Computed values

monoclinic Mg2Au3Ag4 intermetallic (C2/m), neutral Mg interstitial (Mg_i), periodic cell with 36 atoms by DFT (r2SCAN) → density of states within about 0.4 eV of the Fermi energy 0.256 states/eV per atom
monoclinic beryllium zinc mercury telluride (BeZnHg3Te5) (Pm) by DFT (r2SCAN) → electron effective mass 0.04 m₀